Calculated properties

r²SCAN gives AlAu₃Y₄ in Pmm2, no. 25 an unscreened plasma energy of the conduction electrons of 2.93 eV, a minimum Drude plasma frequency over polarization directions of 1.69 eV, an energy of the lowest plasmon mode of 12.75 eV, a localized surface plasmon resonance quality factor −ε1/ε2 at 633 nm of 0.53, a solar absorptance αs (opaque) of 40 % and a visible light transmittance of a 10 nm film of 38 %.
r²SCAN predicts that CuTlPS₃ in P2₁/c, no. 14 has a S 3p electron count per atom (filled states) of 4.6 and an occupied S 3p band center relative to the valence band maximum of -2.87 eV.
r²SCAN gives NaLi3(NO3)4 in R32 a N 2p electron count per atom (filled states) of 1.8, an occupied N 2p band center relative to the valence band maximum of -7.89 eV, an O 2p electron count per atom (filled states) of 4.5 and an occupied O 2p band center relative to the valence band maximum of -3.25 eV.
r²SCAN predicts that Na3NiRh3S8 in R-3m has a Ni–S nearest-neighbor distance of 2.30 angstrom, a Rh–S nearest-neighbor distance of 2.38 angstrom and a Na–S nearest-neighbor distance of 2.84 angstrom.
r²SCAN+rVV10 gives Np₃LaK₄S₈ in R3̄m, no. 166 a mh (∥ ab) of 1.1 mₑ and a hole mass parallel to the c-axis of 20 mₑ.
r²SCAN+rVV10 predicts that Sb2AsS2 in C2/m has an in-plane electron mass of 0.94 mₑ, an electron DOS effective mass of 0.41 mₑ, an effective density of states in the conduction band at room temperature of 6.6e+18 per cm³, an energy offset of the second conduction band from the first of 0.52 eV, a hole eff. mass of 0.34 mₑ and an in-plane hole effective mass of 0.37 mₑ.
r²SCAN gives WInScO₆ in P3̄1c, no. 163 an E_form of -2.60 eV/atom.
r²SCAN+rVV10 predicts that Ti₂MnS₆ in C2/m, no. 12 has a stiffness matrix element C44 of 32.0 GPa, a stiffness matrix element C55 of 36.5 GPa, a stiffness matrix element C66 of 22.8 GPa, a stiffness matrix element C15 of 16.3 GPa, a stiffness matrix element C25 of 8.7 GPa and a stiffness matrix element C35 of 31.3 GPa.
r²SCAN gives Ac₂CeN₃ in Cmc2₁, no. 36 a calculated direct gap Eg^dir of 0.36 eV and a calculated band gap including spin-orbit coupling of 0.35 eV.
r²SCAN+rVV10 predicts that C₈H₂₀S₂Si₂ in P1̄, no. 2 has an occupied S 3p band center relative to the valence band maximum of -2.69 eV.
r²SCAN gives InCuNiNb in F4̄3m, no. 216 a reflectance dip wavelength of 410 nm and a reflectivity at the bottom of the spectral dip of 45 %.
r²SCAN predicts that AuCuRb₂S₂ in C2/m, no. 12 has a band gap Eg neglecting spin-orbit coupling (r2SCAN) of 1.64 eV.
r²SCAN predicts that In₃LaS₆ in P2₁/m, no. 11 has an avg. Bader vol. (La) of 20.0 Å3, an avg. Bader vol. (In) of 15.7 Å3 and an avg. Bader vol. (S) of 26.5 Å3.
r²SCAN gives Ni₉CoGe₂ in P4/mmm, no. 123 a Ge 4p electron count per atom (filled states) of 3.1 and a Ge 4p-band center vs. EF (occupied states) of -5.02 eV.
HSE predicts that La2CoGeO6 in P21/c has a calculated direct gap Eg^dir of 4.38 eV.
r²SCAN+U+rVV10 predicts that Rb2InTiBr6 in P21/c has an energy above hull (E_hull) of 27 meV atom⁻¹ and a calculated density of 3.97 g/cc.